DFT results

unmodified GaN (10$\bar{1}$0) surface, ordered monolayer of the thiol C12H10S (R-SH → RS* + H*, R = biphenyl-4-yl, H* on a surface anion), molecular coverage 3.04 nm⁻², 1 per periodic cell by rev-vdW-DF2 (remark: not checked against measurements) → ΔE$_{rxn}$ per molecule (vs uncoated surface + gas, negative if favourable) -3.39 eV, areal reaction energy ΔE/A (uncoated surface and gas as reference, ΔE < 0 favorable) -10.3 eV/nm²
bare Ta(110) surface, ordered monolayer of the phosphonic acid C6H7O3P (R-PO(OH)2 → RPO3* + H2, R = phenyl), molecular coverage 5.21 nm⁻², 2 per periodic cell by optB88-vdW on rev-vdW-DF2 geometries (remark: not checked against measurements) → ΔE$_{rxn}$ per molecule (vs uncoated surface + gas, negative if favourable) -4.15 eV
bare Cu(110) surface, ordered monolayer of the carboxylic acid C5H10O2 (R-COOH → RCOO* + ½ H2, R = butyl), molecular coverage 5.58 nm⁻², 1 per periodic cell by rev-vdW-DF2 (remark: not checked against measurements; a thicker slab binds a little more weakly) → ΔE$_{rxn}$ per molecule (vs uncoated surface + gas, negative if favourable) -1.36 eV, areal reaction energy ΔE/A (uncoated surface and gas as reference, ΔE < 0 favorable) -7.6 eV/nm²
bare tetragonal SrTiO3(001), TiO2-ended, ordered monolayer of the phosphonic acid C12H27O3P (R-PO(OH)2 → RPO3H* + H*, R = dodecyl, H* on a surface anion), 3.3 molecules per nm², 1 per cell by BEEF-vdW on rev-vdW-DF2 geometries (remark: not checked against measurements) → ΔE$_{rxn}$ per molecule (vs uncoated surface + gas, negative if favourable) -3.46 eV
bare α-Al2O3(1-102), ordered monolayer of the alcohol C8H18O (R-OH → RO* + H*, R = octyl, H* on a surface anion), 2.74 molecules per nm², 2 per cell by r²SCAN+rVV10 on rev-vdW-DF2 geometries (remark: not checked against measurements) → ΔE$_{rxn}$ per molecule (vs uncoated surface + gas, negative if favourable) -2.45 eV
bare θ-TaN(0001), ending in Ta, ordered monolayer of the carboxylic acid C5H10O2 (R-COOH → RCOO* + ½ H2, R = butyl), 5.38 molecules per nm², 2 per cell by optB88-vdW on rev-vdW-DF2 geometries (remark: not checked against measurements; the uncoated surface has a lower, rebuilt form; a carboxylate has bent over, and binds through its carbon too) → ΔE$_{rxn}$ per molecule (vs uncoated surface + gas, negative if favourable) -3.24 eV
unmodified TiC (100) surface, ordered monolayer of the phosphonic acid C8H19O3P (R-PO(OH)2 → RPO3H* + ½ H2, R = octyl), molecular coverage 4.29 nm⁻², 2 per periodic cell by optB88-vdW on rev-vdW-DF2 geometries (remark: not checked against measurements) → ΔE$_{rxn}$ per molecule (vs uncoated surface + gas, negative if favourable) -2.82 eV
clean monoclinic ZrO$_2$($\bar{1}$11), ordered monolayer of the carboxylic acid C12H25NO2 (R-COOH → RCOO* + H*, R = 11-aminoundecyl, H* on a surface anion), molecular coverage 2.25 nm⁻², 1 per periodic cell by r²SCAN+rVV10 on rev-vdW-DF2 geometries (remark: not checked against measurements) → ΔE$_{rxn}$ per molecule (vs uncoated surface + gas, negative if favourable) -3.52 eV
bare Ag(111) surface, ordered monolayer of the alkyne C8H6 (R-C≡CH → RCC* + ½ H2, R = phenyl), molecular coverage 3.47 nm⁻², 1 per periodic cell by rev-vdW-DF2 (remark: not checked against measurements) → ΔE$_{rxn}$ per molecule (vs uncoated surface + gas, negative if favourable) -0.32 eV, areal reaction energy ΔE/A (uncoated surface and gas as reference, ΔE < 0 favorable) -1.1 eV/nm², bare-surface work function Φ$_0$ 4.76 eV
bare Rh(111) surface, ordered monolayer of the thiol C6H6S (R-SH → RS* + ½ H2, R = phenyl), molecular coverage 4.6 nm⁻², 2 per periodic cell by rev-vdW-DF2 (remark: not checked against measurements) → ΔE$_{rxn}$ per molecule (vs uncoated surface + gas, negative if favourable) -2.05 eV, areal reaction energy ΔE/A (uncoated surface and gas as reference, ΔE < 0 favorable) -9.4 eV/nm², bare-surface work function Φ$_0$ 5.46 eV
unmodified AlN (10$\bar{1}$0) surface, ordered monolayer of the phosphonic acid C18H39O3P (R-PO(OH)2 → RPO3H* + H*, R = octadecyl, H* on a surface anion), molecular coverage 4.32 nm⁻², 2 per periodic cell by rev-vdW-DF2 (remark: not checked against measurements; protons moved, so the layer isn't quite the equation's product; the molecules pull a cation off the surface, and may etch it) → ΔE$_{rxn}$ per molecule (vs uncoated surface + gas, negative if favourable) -7.07 eV, areal reaction energy ΔE/A (uncoated surface and gas as reference, ΔE < 0 favorable) -30.5 eV/nm²
unmodified NiAl (110) surface, ordered monolayer of the thiol C11H22S (R-SH → RS* + ½ H2, R = undec-10-enyl), molecular coverage 3.46 nm⁻², 2 per periodic cell by rev-vdW-DF2 (remark: not checked against measurements) → ΔE$_{rxn}$ per molecule (vs uncoated surface + gas, negative if favourable) -1.97 eV, areal reaction energy ΔE/A (uncoated surface and gas as reference, ΔE < 0 favorable) -6.8 eV/nm², bare-surface work function Φ$_0$ 4.92 eV
bare Ir(111), ordered monolayer of the thiol C6HF5S (R-SH → RS* + ½ H2, R = pentafluorophenyl), 2.62 molecules per nm², 1 per cell by BEEF-vdW on rev-vdW-DF2 geometries (remark: not checked against measurements; a thicker slab probably binds a little more strongly; a ring has leant over, and binds through its carbons) → ΔE$_{rxn}$ per molecule (vs uncoated surface + gas, negative if favourable) -1.06 eV
bare W(110) surface, ordered monolayer of the thiol C18H38S (R-SH → RS* + ½ H2, R = octadecyl), molecular coverage 4.72 nm⁻², 1 per periodic cell by BEEF-vdW on rev-vdW-DF2 geometries (remark: not checked against measurements) → ΔE$_{rxn}$ per molecule (vs uncoated surface + gas, negative if favourable) -3.26 eV, bare-surface work function Φ$_0$ 5.07 eV
bare rutile SnO2(110), ordered monolayer of the carboxylic acid C7H6O2 (R-COOH → RCOO* + H*, R = phenyl, H* on a surface anion), 4.66 molecules per nm², 2 per cell by optB88-vdW on rev-vdW-DF2 geometries (remark: not checked against measurements; sensitive to the slab's thickness) → ΔE$_{rxn}$ per molecule (vs uncoated surface + gas, negative if favourable) -2.50 eV
unmodified RuO$_2$ (110) surface, ordered monolayer of the phosphonic acid C12H27O3P (R-PO(OH)2 → RPO3H* + H*, R = dodecyl, H* on a surface anion), molecular coverage 3.4 nm⁻², 2 per periodic cell by r²SCAN+rVV10 on rev-vdW-DF2 geometries (remark: not checked against measurements; r2SCAN+rVV10's magnetism here may be an artefact; a proton has passed between the heads, so the equation gives their average form; without spin, though the layer may be magnetic) → ΔE$_{rxn}$ per molecule (vs uncoated surface + gas, negative if favourable) -4.19 eV